{"formula": "CH2C(CH)N* → CHC(CH)N* + H* on Mo(111)", "xc": "optB88-vdW//rev-vdW-DF2", "remark": "the same calculation in rev-vdW-DF2 missed its lab check", "activation barrier from the adsorbed reactant [eV]": 0.94}
{"formula": "the reaction Ru(CH2CHCHCH2)(CO)3* → Ru(CH2CHCHCH2)(CO)2* + CO* on Ru(0001)", "xc": "RPBE//rev-vdW-DF2", "activation barrier from the adsorbed reactant [eV]": 0.67, "energy of the transition state relative to the gas-phase reactant [eV]": -0.94}
{"formula": "HCN* → CN* + H* on Rh(111)", "xc": "rev-vdW-DF2", "remark": "this method missed its lab check", "activation barrier from the adsorbed reactant [eV]": 0.84, "energy of the transition state relative to the gas-phase reactant [eV]": -0.70}